Calculated properties

Ca5Al5Bi (P-6m2) by DFT-r2SCAN -> mean Bader basin volume (Ca) 16.3 Å³, mean Bader basin volume (Al) 28.0 Å³, mean Bader basin volume (Bi) 60.4 Å³
CsCdCmSe3 (Cmcm) by r²SCAN+rVV10 -> distance to the next valence band of its spin 0.00 eV
As2In2Sr (P2_1/m) by r²SCAN+rVV10 -> volume 28 Å³ per atom
Al3Ca2F3O12Sr7 (P1) by DFT-r2SCAN -> electrons per atom (filled shells, Al 3p) 0.7, band centre from the valence band top (filled shells, Al 3p) -2.64 eV, electrons per atom (filled shells, O 2p) 5.3, band centre from the valence band top (filled shells, O 2p) -1.65 eV, electrons per atom (filled shells, F 2p) 5.8, band centre from the valence band top (filled shells, F 2p) -4.62 eV
BaMnPr2S5 (I4/mcm) by DFT-r2SCAN -> hole mass (in the ab plane) 3.5 m_e, hole mass (along c) 1.7 m_e
HLiMnO5S (P2_1/c) by r²SCAN+U -> mean Bader charge (Li) 0.91 e, mean Bader charge (Mn) 1.59 e, mean Bader charge (H) 0.60 e, mean Bader charge (S) 4.09 e, mean Bader charge (O) -1.44 e
SnV6O12 (R-3) by r²SCAN+U -> calculated band gap with spin-orbit coupling 0.00 eV
InSbTe2 (P21/m) by r²SCAN+rVV10 -> absorption of a small sphere in water (400 to 700 nm) 13 μm²/μm³, absorption of a small sphere in water (700 to 1350 nm) 1.8 μm²/μm³
Al2Au2Sc (I4/mmm) by DFT-r2SCAN (remark: elastically unstable) -> density 8.87 g/cm³
C36H29N3O8 (P1) by r²SCAN+rVV10 -> mean Bader basin volume (C) 9.1 Å³, mean Bader basin volume (H) 6.5 Å³, mean Bader basin volume (O) 16.5 Å³, mean Bader basin volume (N) 14.9 Å³
white tin (Sn) by DFT-r2SCAN (remark: metallic, and in good metals electrons carry most of the heat) -> electronic thermal conductivity by Wiedemann Franz at 300 K 69 W/(m K), bulk over shear modulus 2.13, longitudinal sound speed 3.51 km/s, transverse sound speed 1.89 km/s, mean sound speed 2.11 km/s, Debye temperature 208 K, minimum lattice thermal conductivity 0.44 W/(m K) [experimental value: longitudinal speed of sound = 3320 m/s (298 K, rolled), transverse speed of sound = 1.61 km/s, Debye temperature = 196 K (calorimetric)]
CsRb2BAs2 (C2/c) by r²SCAN+rVV10 -> quadrupole coupling size (Rb) 9.63 MHz, highest NQR line (Rb) 4.88 MHz, field gradient Vzz (B) -2.57 ×10²¹ V/m², field gradient's asymmetry (B) 0.03, quadrupole coupling size (B) 2.52 MHz, highest NQR line (B) 1.26 MHz